Within HSE06+rVV10 on r2SCAN+rVV10 geometries, lone vanadium atom on a free-standing one-layer 1T-TiS$_{2}$ membrane with two S vacancies, one in each face and as near each other as possible (remark: not checked against measurements; the empty opening is metastable; assumes that the spin changes freely; a lower state that displaces an atom of the sheet isn't counted) is found to have a barrier to pass through the sheet from its deepest site of 1.17 eV.

Cs adatom on a free-standing h-BN monolayer with a 21.8° 5-7 grain boundary with N-N bonds was studied in HSE06+rVV10 on r2SCAN+rVV10 geometries (remark: not checked against measurements), where its barrier to pass through the sheet from its deepest site equals 9.98 eV.

Within HSE06+rVV10 on r2SCAN+rVV10 geometries, one Zn atom on a substrate-free GaSe single layer with an isolated Se vacancy in the uppermost Se plane (remark: not checked against measurements; a lower state that displaces an atom of the sheet isn't counted) is found to have a barrier to pass through the sheet from its deepest site of 1.69 eV.

single Re atom on freestanding pristine monolayer 1T-ZrS$_{2}$ was studied in rev-vdW-DF2 on r2SCAN+rVV10 geometries (remark: not checked against measurements), where its barrier to pass through the sheet from its deepest site equals 1.62 eV.

Within r2SCAN+rVV10, a single B atom on a pristine freestanding 1H-WSe$_{2}$ monolayer (remark: r2SCAN+rVV10 missed the one such barrier measured; bonds of the sheet break open; a lower site may be missing; the top is no saddle, but the path's highest minimum; only between two bound sites, not for getting free) is found to have a barrier to pass through the sheet from its deepest site of 1.17 eV.